Calculated properties

Compound & Functional & Remark & Reaction energy relative to isolated adsorbed species, without coadsorbate interactions [eV] \\
\hline
*Ta(CH₂)(CH₃)₂Cl₂ → *Ta(CH₃)₂Cl₂ + *CH₂ on the Al-terminated (110) facet of Al₃Ta & RPBE//rev-vdW-DF2 & this method puts whole depositions too far uphill & -0.48 \\